First-principles data

Calculations on a boron-on-hafnium substitution in m-HfO2 (charge 0, spin 1/2, about C1 symmetry, nucleus: Hf with 7 O at 2.03 to 2.23 Å, 2.23 Å from the atom with the most spin) with PBEsol on HSE06 geometries (remark: the isotropic part lacks core polarization) yield an isotropic ¹⁷⁷Hf hyperfine coupling a of -9.38 MHz and an axial ¹⁷⁷Hf hyperfine coupling b (A∥ = a + 2b) of -0.48 MHz.